Q: What does GGA-PBEsol give for monoclinic Hf₂IrO₈Ti in C2/m, no. 12 ((001)-plane biaxial strain: -4.5%, cell clamped out of plane)?
A: The calculated band gap is 0.00 eV.